First-principles data

formula; space group; functional; result
CoFe2MnP2; Pmc2_1, orthorhombic; r2SCAN; "Vzz at the Mn nucleus -1.47 ×10²¹ V/m²; ηQ(Mn) 0.42; Mn quadrupolar coupling constant CQ (absolute value) 11.7 MHz; highest-frequency Mn NQR line 3.40 MHz; Vzz at the Co nucleus 1.07 ×10²¹ V/m²; ηQ(Co) 0.00"
ZnCuBa2Sb2F14; C2/c, monoclinic; r2SCAN; cell volume per atom 15.2 Å3/atom
BiCa2SbO6; R3, rhombohedral; r2SCAN; energy separation between the two highest valence bands 1.13 eV
PaAuBr6; P-1, triclinic; HSE06; computed Eg 2.71 eV